DFT results

BaPbHfZrO6 in #8 by DFT-PBEsol (remark: doubtful: the cell and its end members may not have kept one structure) => energy of mixing from BaPbHf2O6 and BaPbZr2O6 in the Imm2 structure 0.188 meV/atom